First-principles data

SCAN+rVV10 gives Y2AlCo3 in R-3m a density of states within about 0.4 eV of the Fermi energy of 0.945 states/eV per atom. r2SCAN+D3(BJ) predicts that the (100) surface of Mg6AuGa in I4/mmm (7.4 Å film) has a surface energy γ of 0.85 J m⁻². r2SCAN+rVV10 gives a Be-on-Sb substitution (Be_Sb) (5-fold site) in stibnite Sb2S3 in Pnma, orthorhombic (1 in 16) a substitution energy E_sub of 0.11 eV. DFT-PBEsol predicts that an Al-on-Sn substitution (Al_Sn) in cubic Br3 Fr1 Sn1 in Pm-3m, cubic (25% Al) has a calculated gap between the highest occupied and lowest unoccupied levels of 0.000 eV. PBEsol+DMFT gives tetragonal Au1 Co1 Sn4 in P4/mmm, tetragonal a largest screened d-shell local moment in the paramagnetic phase of 0.156 μB, a max. d-shell μ_inst of 1.363 μB and a QP mass enhancement of 1.198. DFT-PBEsol predicts that Zr4Pt4SnGeSi2 in Pm (remark: doubtful) has a static k value of 20.7. r2SCAN+D3(BJ) gives a two-dimensional (2D) nanosheet of tetragonal Cu2 S1 Te1 in P4mm, tetragonal (3 layers) a density of states within about 0.2 eV of the Fermi energy of 0.652 states/eV per atom. DFT-HSE06 predicts that a Co-on-Cu substitution (Co_Cu) (site 4 of 4) in monoclinic Al4 Cu4 Mo3 in Cm, monoclinic (1 in 12) has a substitution energy E_sub of 0.54 eV. DFT-PBEsol predicts that orthorhombic Mg1 O6 V2 Zn1 in Amm2, orthorhombic has a theoretical density of 3.440 g/cm³, an avg. NN distance rNN of 1.819 angstrom, a unit-cell parameter a of 5.204 angstrom, a cell parameter along the b axis of 5.254 angstrom, a c-axis lattice parameter of 10.15 angstrom and an average nearest-neighbor distance around Mg (CN = 5) of 2.025 angstrom. r2SCAN+SOC predicts that L12 YbIn3(111) (10.5 Å film) has a surface energy γ of 0.78 J m⁻². HSE12s predicts that a Pb-on-In substitution (Pb_In) (4-fold site) in a sheet of In2 S4 Zn1 (1 in 8) (remark: doubtful) has a total magnetization of the cell of 0.499 μB and a maximum site-projected spin moment of 0.077 μB. r2SCAN+rVV10+SOC gives a neutral Cu interstitial in RuCu3Al6 in P3m1 (40-atom cell) a density of states within about 0.4 eV of the Fermi energy of 0.192 states/eV per atom.